Calculated properties

* orthorhombic Cu3Ni (Cmmm): r2SCAN plasma frequency 5.93 eV, rms Fermi velocity 5.70 ×10⁵ m/s, resistivity times mean free path 8.31 ×10⁻¹⁶ Ω m², lowest plasma frequency 5.74 eV, highest plasma frequency 6.06 eV, resistivity times mean free path along best axis 7.61 ×10⁻¹⁶ Ω m²
* Ca3Bi2O7 (Cmc21): r2SCAN plasma frequency 2.10 eV, rms Fermi velocity 3.37 ×10⁵ m/s, resistivity times mean free path 41.2 ×10⁻¹⁶ Ω m², lowest plasma frequency 0.11 eV, highest plasma frequency 2.94 eV, resistivity times mean free path along best axis 20.8 ×10⁻¹⁶ Ω m²
* monoclinic Y6As5Te (C2/m): r²SCAN+rVV10 plasma frequency 3.19 eV, rms Fermi velocity 7.54 ×10⁵ m/s, resistivity times mean free path 36.9 ×10⁻¹⁶ Ω m², lowest plasma frequency 3.11 eV, highest plasma frequency 3.31 eV, resistivity times mean free path along best axis 33.6 ×10⁻¹⁶ Ω m²
* tetragonal GaNb4Si (P4/mcc): r2SCAN plasma frequency 3.46 eV, rms Fermi velocity 3.42 ×10⁵ m/s, resistivity times mean free path 15.0 ×10⁻¹⁶ Ω m², lowest plasma frequency 2.95 eV, highest plasma frequency 4.29 eV, resistivity times mean free path along best axis 9.84 ×10⁻¹⁶ Ω m²
* tetragonal Zn2IrRh9 (P4/mmm): r2SCAN plasma frequency 4.71 eV, rms Fermi velocity 3.43 ×10⁵ m/s, resistivity times mean free path 8.30 ×10⁻¹⁶ Ω m², lowest plasma frequency 3.76 eV, highest plasma frequency 5.12 eV, resistivity times mean free path along best axis 7.15 ×10⁻¹⁶ Ω m²
* ZrV6Sn4 (R-3m): r2SCAN plasma frequency 2.16 eV, rms Fermi velocity 2.67 ×10⁵ m/s, resistivity times mean free path 30.2 ×10⁻¹⁶ Ω m², lowest plasma frequency 1.52 eV, highest plasma frequency 2.42 eV, resistivity times mean free path along best axis 24.7 ×10⁻¹⁶ Ω m²
* cubic InZnCuY (F-43m): r2SCAN plasma frequency 5.82 eV, rms Fermi velocity 9.59 ×10⁵ m/s, resistivity times mean free path 14.0 ×10⁻¹⁶ Ω m²
* Mg4TiRh5 (P4/mmm): r2SCAN plasma frequency 5.23 eV, rms Fermi velocity 6.29 ×10⁵ m/s, resistivity times mean free path 11.6 ×10⁻¹⁶ Ω m², lowest plasma frequency 4.73 eV, highest plasma frequency 5.47 eV, resistivity times mean free path along best axis 10.7 ×10⁻¹⁶ Ω m²
* monoclinic MoNb2TaTi (P21/m): r2SCAN plasma frequency 4.46 eV, rms Fermi velocity 3.60 ×10⁵ m/s, resistivity times mean free path 9.83 ×10⁻¹⁶ Ω m², lowest plasma frequency 4.19 eV, highest plasma frequency 4.71 eV, resistivity times mean free path along best axis 8.84 ×10⁻¹⁶ Ω m²
* orthorhombic silver tellurate (Fddd): r2SCAN plasma frequency 0.42 eV, rms Fermi velocity 1.79 ×10⁵ m/s, resistivity times mean free path 749 ×10⁻¹⁶ Ω m², lowest plasma frequency 0.35 eV, highest plasma frequency 0.49 eV, resistivity times mean free path along best axis 471 ×10⁻¹⁶ Ω m²
* KTiS2 (R-3m): r2SCAN plasma frequency 1.49 eV, rms Fermi velocity 2.51 ×10⁵ m/s, resistivity times mean free path 56.5 ×10⁻¹⁶ Ω m², lowest plasma frequency 0.02 eV, highest plasma frequency 1.83 eV, resistivity times mean free path along best axis 37.7 ×10⁻¹⁶ Ω m²
* trigonal Ga2Zn2MgLa (P-3m1): r2SCAN plasma frequency 4.45 eV, rms Fermi velocity 6.17 ×10⁵ m/s, resistivity times mean free path 16.7 ×10⁻¹⁶ Ω m², lowest plasma frequency 4.35 eV, highest plasma frequency 4.62 eV, resistivity times mean free path along best axis 15.6 ×10⁻¹⁶ Ω m²
* orthorhombic Pd3Y4Ge (Pmm2): r2SCAN plasma frequency 3.31 eV, rms Fermi velocity 3.79 ×10⁵ m/s, resistivity times mean free path 19.3 ×10⁻¹⁶ Ω m², lowest plasma frequency 1.88 eV, highest plasma frequency 3.97 eV, resistivity times mean free path along best axis 13.9 ×10⁻¹⁶ Ω m²
* Ba2Au3Zn4In (P-4m2): r2SCAN plasma frequency 4.07 eV, rms Fermi velocity 5.42 ×10⁵ m/s, resistivity times mean free path 18.0 ×10⁻¹⁶ Ω m², lowest plasma frequency 2.85 eV, highest plasma frequency 4.56 eV, resistivity times mean free path along best axis 14.4 ×10⁻¹⁶ Ω m²
* tetragonal CuPdAs (I4mm): r2SCAN plasma frequency 6.74 eV, rms Fermi velocity 8.13 ×10⁵ m/s, resistivity times mean free path 9.17 ×10⁻¹⁶ Ω m², lowest plasma frequency 6.34 eV, highest plasma frequency 6.93 eV, resistivity times mean free path along best axis 8.84 ×10⁻¹⁶ Ω m²
* monoclinic Al3La2Si2 (C2/m): r2SCAN plasma frequency 3.97 eV, rms Fermi velocity 5.70 ×10⁵ m/s, resistivity times mean free path 19.1 ×10⁻¹⁶ Ω m², lowest plasma frequency 3.38 eV, highest plasma frequency 4.29 eV, resistivity times mean free path along best axis 16.7 ×10⁻¹⁶ Ω m²
* RhTi4S8 (C2/m): r2SCAN plasma frequency 2.08 eV, rms Fermi velocity 2.52 ×10⁵ m/s, resistivity times mean free path 31.5 ×10⁻¹⁶ Ω m², lowest plasma frequency 1.67 eV, highest plasma frequency 2.65 eV, resistivity times mean free path along best axis 20.9 ×10⁻¹⁶ Ω m²
* tetragonal Al2PdZr (P4/mmm): r2SCAN plasma frequency 4.80 eV, rms Fermi velocity 6.98 ×10⁵ m/s, resistivity times mean free path 15.5 ×10⁻¹⁶ Ω m², lowest plasma frequency 4.73 eV, highest plasma frequency 4.92 eV, resistivity times mean free path along best axis 15.1 ×10⁻¹⁶ Ω m²
* In3Bi (I4/mmm): r²SCAN+rVV10 plasma frequency 8.10 eV, rms Fermi velocity 12.8 ×10⁵ m/s, resistivity times mean free path 10.1 ×10⁻¹⁶ Ω m², lowest plasma frequency 7.45 eV, highest plasma frequency 9.26 eV, resistivity times mean free path along best axis 8.02 ×10⁻¹⁶ Ω m²
* orthorhombic Ga2NiPr (Cmmm): r2SCAN plasma frequency 4.32 eV, rms Fermi velocity 4.82 ×10⁵ m/s, resistivity times mean free path 13.2 ×10⁻¹⁶ Ω m², lowest plasma frequency 2.20 eV, highest plasma frequency 5.21 eV, resistivity times mean free path along best axis 8.87 ×10⁻¹⁶ Ω m²
* orthorhombic Eu2NaSe3 (Immm): r²SCAN+rVV10 plasma frequency 1.00 eV, rms Fermi velocity 0.91 ×10⁵ m/s, resistivity times mean free path 53.7 ×10⁻¹⁶ Ω m², lowest plasma frequency 0.74 eV, highest plasma frequency 1.16 eV, resistivity times mean free path along best axis 41.6 ×10⁻¹⁶ Ω m²
* tetragonal Rh2YSi2 (I4/mmm): r2SCAN plasma frequency 4.33 eV, rms Fermi velocity 5.09 ×10⁵ m/s, resistivity times mean free path 15.3 ×10⁻¹⁶ Ω m², lowest plasma frequency 3.76 eV, highest plasma frequency 5.28 eV, resistivity times mean free path along best axis 10.9 ×10⁻¹⁶ Ω m²
* orthorhombic AlAg5Mg2 (Pbam): r2SCAN plasma frequency 7.21 eV, rms Fermi velocity 11.5 ×10⁵ m/s, resistivity times mean free path 11.4 ×10⁻¹⁶ Ω m², lowest plasma frequency 6.96 eV, highest plasma frequency 7.56 eV, resistivity times mean free path along best axis 10.6 ×10⁻¹⁶ Ω m²
* tetragonal Mn6VGe (P4/mmm): r2SCAN plasma frequency 3.61 eV, rms Fermi velocity 3.15 ×10⁵ m/s, resistivity times mean free path 13.3 ×10⁻¹⁶ Ω m², lowest plasma frequency 3.55 eV, highest plasma frequency 3.72 eV, resistivity times mean free path along best axis 13.1 ×10⁻¹⁶ Ω m²